Task: estimate the r2SCAN+rVV10 result for ZnO [P4₂/mnm, tetragonal].
Answer: magnetic moment per atom 0.00 μB/atom
In the lab, ZnO (P63mc) shows a saturation moment per atom of 0.0045 μB (298 K, defect-induced, 480 nm sputtered oxygen-tuned film; thicker films diamagnetic, SQUID magnetometry).

Q: What does rev-vdW-DF2 give for Tl₂Na₂OBr₂ [I4/mmm, tetragonal]?
A: The magnetic moment per atom is 0.00 μB/atom.

Q: What does r2SCAN give for CuEr₂P₂ [P6₃/mmc, hexagonal] (remark: 4f moments left out)?
A: The magnetic moment per atom is 0.00 μB/atom.

Q: What does r2SCAN give for GaPdCa [Pnma, orthorhombic]?
A: The magnetic moment per atom is 0.00 μB/atom.

Task: estimate the r2SCAN+rVV10 result for CsSnF3 [R3m].
Answer: magnetic moment per atom 0.00 μB/atom

Q: What does r2SCAN give for GaNdO₃ [Pnma, orthorhombic] (remark: 4f moments left out)?
A: The magnetic moment per atom is 0.00 μB/atom.

Q: What does r2SCAN+rVV10 give for CdI₂ [P4₂/nmc, tetragonal]?
A: The magnetic moment per atom is 0.00 μB/atom.

Q: What does r2SCAN give for CaNaCs₂F₅ [Imma, orthorhombic]?
A: The magnetic moment per atom is 0.00 μB/atom.